crystal	space group	system	method	remark	result
SiC	#186	(101̄0) Holt-type IDB, with a lateral rigid-body shift off the ideal structure, periodically repeated every 30 Å	HSE06 on r²SCAN geometries	not checked against measurements; a shift away from the gap comes only from the repetition	computed band gap narrowing 0.664 eV; valence band edge relative to the perfect crystal's 0.668 eV; conduction band edge relative to the perfect crystal's 0.004 eV
GaP	#186	cubic stacking band of 4 layers on (0001), both boundaries taken together, periodic images 57 Å apart	HSE06 on r²SCAN geometries	not checked against measurements; a shift away from the gap comes only from the repetition	computed band gap narrowing -0.024 eV; valence band edge relative to the perfect crystal's -0.011 eV; conduction band edge relative to the perfect crystal's 0.013 eV
ZnSe	#216	intrinsic-type stacking fault on the (111) plane, spacing between periodic images d = 46 Å	DFT (r2SCAN)	not checked against measurements; a shift away from the gap comes only from the repetition	computed band gap narrowing -0.004 eV; valence band edge relative to the perfect crystal's 0.005 eV; conduction band edge relative to the perfect crystal's 0.009 eV
AlSb	#216	(110) APB, after in-plane translation away from the ideal configuration, under 2% in-plane biaxial compression, one fault every 31 Å	HSE06 on r²SCAN geometries	not checked against measurements	computed band gap narrowing 0.146 eV; valence band edge relative to the perfect crystal's 0.087 eV; conduction band edge relative to the perfect crystal's -0.059 eV; computed band gap without the fault 1.428 eV
CdTe	#216	intrinsic-type stacking fault on the (111) plane, spacing between periodic images d = 53 Å	HSE06 on r²SCAN geometries	a shift away from the gap comes only from the repetition	computed band gap narrowing -0.004 eV; valence band edge relative to the perfect crystal's 0.002 eV; conduction band edge relative to the perfect crystal's 0.007 eV
BeO	P63mc	I2 stacking fault on (0001), under 3% tensile strain along the plane's normal, counting the work against that constant stress, repeated every 50 Å	TASK on r²SCAN geometries	not checked against measurements	computed band gap narrowing 0.084 eV; valence band edge relative to the perfect crystal's 0.055 eV; conduction band edge relative to the perfect crystal's -0.030 eV
GaAs	#216	(111) CTB, rotational twin, 3% compressive strain normal to the plane, including the work against the corresponding constant stress, periodic images 35 Å apart	DFT (r2SCAN)	not checked against measurements; a shift away from the gap comes only from the repetition	computed band gap narrowing 0.043 eV; valence band edge relative to the perfect crystal's -0.005 eV; conduction band edge relative to the perfect crystal's -0.048 eV
ZnO	P63mc	inversion domain boundary of the type IDB* on (10-10), under 3% compressive strain along the plane's normal, counting the work against that constant stress, repeated every 30 Å	HSE06 on r²SCAN geometries	not checked against measurements; a shift away from the gap comes only from the repetition	computed band gap narrowing -0.009 eV; valence band edge relative to the perfect crystal's 0.004 eV; conduction band edge relative to the perfect crystal's 0.014 eV